Computed values

compound  space group  case  functional  remark  result
HfZr$_{2}$Ir$_{2}$Cu  C2/m  -  DFT (r2SCAN)  doubtful: the cell and its end members may not have kept one structure  energy of mixing from Zr3Ir2Cu and Hf3Ir2Cu in the Cmmm structure -2.304 meV/atom
Sc$_{5}$SiSe$_{2}$S$_{2}$  C2/m  -  PET-MAD-S 1.6 (machine-learned potential)  -  bulk modulus 84 GPa
Ti$_{9}$NbZn$_{2}$  P4/mmm  Mg-on-Ti substitution (Mg$_{Ti}$) (site 2 of 4), 1-in-18 replacement  DFT-PBEsol  -  substitution energy 0.63 eV
La2YBiTe2  C2  -  HISS  -  density of states within about 0.4 eV of the Fermi level 0.436 states/eV per atom; energy of mixing from Y3BiTe2 and La3BiTe2 in the Immm structure 9.471 meV/atom